Simulation summary

Measurements on SnS2 (P-3m1) find a formation enthalpy of -36.7 kcal/mol (298 K).
Q: What does r²SCAN+rVV10 give for SnS2 in R-3m?
A: The enthalpy of formation is -0.5 eV/atom.

Task: estimate the DFT-r2SCAN result for CuAl2SbSe2 in Cmc2_1.
Answer: m*_DOS,e 0.19 m₀, lightest principal electron mass 0.16 m₀, effective electron mass mn* in the direction of largest mass 0.29 m₀, splitting between the lowest and next conduction bands at the conduction band minimum 0.24 eV, m*_DOS,h 0.64 m₀ and minimum eigenvalue of the hole effective-mass tensor 0.16 m₀

Task: estimate the DFT-r2SCAN result for PbICl in Pnma.
Answer: D_calc 6.27 g/cm³, decomposition energy (negative if stable) 15 meV/atom and cohesive energy per atom 2.86 eV/atom

Measurements on BiVO4 (pucherite, Pbcn) find a density of 6.57 g/cm³.
Task: estimate the r²SCAN+D3 result for BiVO4 in P2_1 (treated as non-magnetic).
Answer: D_calc 7.10 g/cm³

Measurements on BaCuTeF (P4/nmm) find a band gap of 2.3 eV (298 K, bulk sample).
Q: What does DFT-r2SCAN give for BaCuTeF in P2_1/m?
A: The calculated band gap is 1.4 eV.

Q: What does r²SCAN+rVV10 give for CsGeCl3 in Cmc2_1?
A: The mode-averaged longitudinal polar-optical phonon energy is 25 meV and the zero-frequency permittivity ε(0) used in polaron modelling is 11.4.

Q: What does r²SCAN+rVV10 give for RbAu4In2 in I4/mcm?
A: The electric field gradient Vzz at the In site is -13.11 10²¹ V/m², the field-gradient asymmetry (Vxx − Vyy)/Vzz at the In nucleus is 0.53, the frequency of the highest ¹¹⁵In nuclear quadrupole resonance transition is 39.84 MHz and the ¹¹⁵In NQCC is 244.69 MHz.

Task: estimate the DFT-HSE06 result for Mn2SeS in R-3m.
Answer: calculated minimum vertical gap between the valence and conduction bands 3.12 eV